DFT results

r²SCAN run on Sc5Al3 in P4/mmm finished: bulk modulus K = 74 GPa
r2SCAN+rVV10 run on HgInPSe in R3m finished: ⟨V_Bader⟩(Hg) = 26.6 Å3, ⟨V_Bader⟩(In) = 21.7 Å3, ⟨V_Bader⟩(P) = 28.5 Å3, ⟨V_Bader⟩(Se) = 31.2 Å3
r2SCAN+rVV10 run on C7H11MnN5O7 in P-1 finished: pressure derivative of the band gap = -169 meV/GPa, calculated bandgap volume deformation potential α_V = 2.92 eV, calculated hydrostatic deformation potential of the lowest direct gap (dE/d ln V) = 2.92 eV, logarithmic derivative of the magnetic moment with respect to volume = 0.01, K = 17.3 GPa
HSE run on Ba₄BiOP in I4mm finished: calculated electronic band gap = 1.11 eV